Q: What does PBEsol give for the (001) surface plane of PtPd2 (I4/mmm, #139) (5.9 Å thick) (remark: doubtful: it includes the strain energy of another functional's geometry)?
A: The surface energy per unit area is 1.9 J/m^2.

Task: estimate the LDA result for neutral interstitial hydrogen (H_i) in ordered BaI0.25Cl1.75 (Pm, #6) (relative to the pure elements, supercell of 24 atoms).
Answer: energy of formation 2.1 eV

Task: estimate the PBE result for ordered Co2Hf0.5Zr0.5Si2 (C2/m, #12).
Answer: volume 13 A^3/atom

Q: What does PBEsol give for the (111) surface plane of L12 LuGa3 (4.8 Å thick) (remark: doubtful)?
A: The N(E) within ~0.2 eV of EF is 0.621 states/eV per atom.

Q: What does PBE give for neutral interstitial hydrogen (H_i) in HfZr4C2N3 (Cm, #8) (supercell size: 30 atoms)?
A: The N(E) within ~0.4 eV of EF is 0.256 states/eV per atom.

Task: estimate the PBEsol result for YScN2 (P4/mmm, #123).
Answer: volume 13 A^3/atom

Q: What does PBE give for the (11-20) surface plane of In3NAs2 (P3m1, #156) (4.0 Å thick) (remark: doubtful: it includes the strain energy of another functional's geometry)?
A: The surface energy per unit area is 0.2 J/m^2.

Q: What does MACE-MPA-0 (machine-learned potential) give for the (010) surface of PdNiGe (Amm2) (22.2 Å film)?
A: The surface energy per unit area is 1.4 J/m^2.